{"formula": "ordered Mg0.2Zn0.1Hg0.7S0.6Se0.4", "sg": "C2", "xc": "N12", "remark": "doubtful: it includes the strain energy of another functional's geometry", "formation energy referenced to the I-4m2 phases of MgZn4S3Se2 and MgHg4S3Se2 [meV/atom]": 0.631}